Computed values

Within MS-PBEl, a neutral B interstitial in hexagonal Hf₃Zr₃In (P6₃/m) (28-atom supercell) is found to have a density of states within about 0.4 eV of the Fermi energy of 0.939 states/eV per atom.
Within PBEsol+D3, orthorhombic SrCu₂Al₃ (Cmcm) is found to have a density of states within about 0.4 eV of the Fermi energy of 0.247 states/eV per atom.